First-principles data

| Compound | Functional | Remark | Activation enthalpy at 298 K (from separated reactants, singlet path) [kJ/mol] |
|---|---|---|---|
| gas-phase ligand-exchange reaction WCl6 + Zn(C2H5)2 → W(C2H5)Cl5 + Zn(C2H5)Cl | r2SCAN-D4//ωB97X-D3(BJ) (ωB97X-V for some structures) | not checked against measurements | 52.2 |